Within r2SCAN+rVV10, a metal–ferroelectric–metal stack (P4mm PbZr$_{0.5}$Ti$_{0.5}$O$_3$ (001) film, IrAl (001) electrodes with Ir termination, short-circuited) (17 cation planes thick, ending in (Zr,Ti)O2, ordered alloy, CsCl-type IrAl strained to fit the film, abrupt single-domain model, at the interface that the polarization points away from) (remark: not checked against measurements; the electrode is strained by up to 5.7%) is found to have an areal density of contacts between titanium in the film and iridium in the electrode of 12.6 per nm², a shortest contact distance between film Ti and electrode Ir atoms of 3.13 Å and a mean interfacial bond length between film Ti and electrode Ir of 3.13 Å.